quartz (silica) (P3_221), Cu_i–C_O pair, net spin 2 μB at charge +1 and 1 μB at charge 0
functional: HISS
remark: the spin is unsure; such values missed their lab check
vertical transition energy for radiative electron capture, initial charge state +1: 3.73 eV
vertical electron photoionization energy of the defect in charge state 0: 6.28 eV
vertical luminescence energy for valence-band hole capture, initial defect charge 0: 2.69 eV
vertical optical ionization energy, hole to the valence band, initial charge state +1: 5.24 eV

zinc-blende indium phosphide (F-43m), P_In defect, charge 0, C3v symmetry
functional: r2SCAN meta-GGA
average distance between the defect P atom and 3 neighboring P atoms (64-site supercell, single k-point): 2.260 Å
net spin magnetic moment: 0 Bohr magnetons

reaction Ir(cod)(Cp)* + O* → Ir(cod)* + cyclo[CH(O)CHCHCHCH]* on Ir(100), cod: 1,5-cyclooctadiene
functional: rev-vdW-DF2
remark: this method missed its lab check; the path may rise further; the barrier may be too low, as DFT didn't follow the whole path; only an estimate, as no saddle converged
activation energy E_a (reference: reactants adsorbed separately): 0.15 eV

cubic ordered Ga0.25Al0.75P (P-43m), Te_P defect, an ordered alloy, in the growth that favours it most, with chemical potentials relative to the elements of -0.24 eV for Te and -0.4 eV for P
functional: r2SCAN with HSE06 band edges
remark: not checked against measurements
defect formation energy at the valence band maximum (q = +1): -0.62 eV
defect formation energy at mid-gap: 0.53 eV

zinc-blende SiGe (F-43m), Ag on Si's site, an ordered alloy, charge -1, spin 1, about C3v symmetry, nucleus: Ge with 3 Si at 2.36 to 2.39 Å and 1 Ag at 2.50 Å, 2.5 Å from the atom with the most spin, mean of 3 alike
functional: HSE06 hybrid DFT
remark: the ground state is unsure; the isotropic part lacks core polarization
isotropic hyperfine coupling A_iso of the ⁷³Ge nucleus: -33.6 MHz
⁷³Ge dipolar hyperfine constant T (A∥ = a_iso + 2T): -7.19 MHz

In_Al defect 2.1 Å beneath the Al/Ru-terminated (110) surface of RuAl
functional: BEEF-vdW on rescaled rev-vdW-DF2 geometries
remark: the same calculation in rev-vdW-DF2 missed its lab check on pure metals
ΔE_sub (In from InH3(g) − 3/2 H2(g), Al to Al(s)): 0.11 eV
segregation energy relative to the equivalent site 4.2 Å below the surface (negative if this site is favored): -0.03 eV

non-crystalline In-Zn oxide of metal composition In:Zn = 1:2, O atom (bonded to 2 In and 2 Zn; 3.32 Å from the defect) at interstitial H (charge -1; as H on metal; nearest metals Zn at 1.6 Å, Zn at 1.9 Å, In at 2.2 Å, Zn at 3.0 Å and In at 3.4 Å)
functional: r2SCAN meta-GGA
remark: such values missed their lab check; a learned potential made the glass; usually not the lowest form at this charge
oxygen-17 quadrupolar coupling C_Q: -1.90 MHz
η_Q: 0.36

slab model of the orthorhombic Pca21 ZrO2 (100) surface (free-standing, 6 cation layers), polar axis c, 1×2 cell, bare, doped with 1 N for O and 1 F for O per 51 Å² cell, dopants in the outermost cation layer
functional: r2SCAN+rVV10
remark: not checked against measurements
mean cation-only coordination number of N: 4
avg. bond length (N): 2.180 Å
average atoms-in-molecules (AIM) charge on nitrogen: -1.67 e
mean cation-only coordination number of F: 2
avg. bond length (F): 2.230 Å
average atoms-in-molecules (AIM) charge on fluorine: -0.81 e

hexagonal Ru (ruthenium) (P6_3/mmc), defect pair of interstitial hydrogen and off-center fluorine substituting for ruthenium, 96-site supercell
functional: r2SCAN meta-GGA
remark: not checked against measurements; may include binding to the vacancy beside F; the interaction reaches far, so further shells and periodic images may matter; only an order of magnitude, with no vibrational entropy
log₁₀ K_pair at 100 °C (dilute-limit equilibrium ratio of pair concentration to the product of isolated-solute concentrations, all per host atom): 7.1
log₁₀ K_pair at 400 °C (dilute-limit equilibrium ratio of pair concentration to the product of isolated-solute concentrations, all per host atom): 4.2

amorphous phase of In-Ga-Zn-O with 1:2:1 cation stoichiometry, Ga atom (bonded to 4 O; 3.69 Å from the defect) at an O vacancy (charge +2; the missing O was bonded to 1 In and 3 Ga; nearest metals In at 2.0 Å, Ga at 2.3 Å, Ga at 2.3 Å, Ga at 2.6 Å and Ga at 3.4 Å)
functional: HSE06 on r2SCAN geometries
remark: such values missed their lab check; a learned potential made the glass; includes a lasting rearrangement of the glass
⁷¹Ga NMR quadrupolar coupling parameter C_Q: 13.2 MHz

H/4H-SiC(0001) at a coverage of one H on every surface Si site, etch step (*C)Si(OH)3 + H2O(g) + H2O(g) → *CH + H2O(g) + Si(OH)4(g) (H2O breaking the last Si-C back bond, with a second H2O as the proton's relay; once the site has reacted with 2 H2O), 0.98 nm² cell
functional: r2SCAN+rVV10
remark: on the hexagonally stacked one of this polytype's two terraces
ΔZPE for co-adsorption of both molecules prior to reaction: 0.20 eV

reaction Si2H6* → 2 SiH3* on Ni/Si-terminated NiSi(111) precovered with 0.6 iPr-dad per nm², 1.54 nm² cell, iPr-dad: 1,4-diisopropyl-1,4-diazabutadiene
functional: r2SCAN+rVV10//rev-vdW-DF2
remark: not checked against measurements; an adsorbed state may be short-lived
ΔE_rxn (species adsorbed separately): -1.52 eV

V_O–H complex near the m-HfO2(001)/a-SiO2 interface, 5.9 Å into the monoclinic HfO2 from interface 1
functional: HSE06 hybrid DFT
remark: one site in one model; includes a wider rearrangement of the stack; its depth differs with its charge; this method missed its lab check
ε(+1/-1) − E_VBM (monoclinic HfO2): 5.17 eV

diamond (carbon), S_C–Mg_C pair, charge +1, spin 1/2, about C3v symmetry, nucleus: C with 4 C at 1.51 to 1.55 Å, 2.31 Å from the atom with the most spin, mean of 6 alike
functional: PBEsol on HSE06 geometries
carbon-13 contact hyperfine coupling: 7.08 MHz
anisotropic ¹³C HFC A_aniso (A∥ = A_iso + 2A_aniso): 1.27 MHz
net spin within the atom's Voronoi cell: 0.010 electrons

the reaction Ta(CH3O)4(NH)* → Ta(CH3O)4* + NH* on N-terminated ε-TaN(10-11)
functional: RPBE//rev-vdW-DF2
remark: this method puts whole depositions too far uphill
ΔE_rxn (species adsorbed separately): -1.17 eV

monoclinic hafnium oxide, Ni_Hf defect, charge -2, 2 unpaired electrons, no free-carrier scattering, 1e20 defects/cm³, axes a < b < c
functional: PBEsol (partly with r2SCAN force constants) + T-matrix and Boltzmann transport
remark: the same calculation in r2SCAN missed its lab check on dopants that give free carriers; the defect's scattering is probably a little low; leaves out scattering by the defect's spin or reorientation; the host's anharmonic force constants fit less well than usual
a-axis phonon thermal conductivity at room temperature: 10.6 W/(m·K)
lattice thermal conductivity along the b axis at room temperature: 12.2 W/(m·K)
phonon thermal conductivity normal to the (001) plane at room temperature: 9.32 W/(m·K)